First-principles data

| Compound | Space group | System | Method | Remark | Result |
|---|---|---|---|---|---|
| SnPtS₃Se | No. 8 | +2% axial strain in the [001] direction | HSE06+D3(BJ) | without LO-TO splitting | top optical phonon 345 cm⁻¹ |
| MgZr2Ga | P4/mmm | - | r²SCAN | - | volume 20.0 Å³ per atom |
| HgZnSn2Sb4 | I-4 | +4.5% shear strain between [110] and [001] | GGA-PBEsol | without LO-TO splitting | top optical phonon 189 cm⁻¹ |
| Al₂InP₃ | No. 182 | - | r²SCAN | - | density 4.061 g/cm³; mean distance to the nearest neighbour 2.579 Å; lattice constant a 6.405 Å; lattice constant c 6.023 Å; mean distance from Al to its 6 nearest neighbours 2.596 Å; mean distance from In to its 6 nearest neighbours 2.648 Å |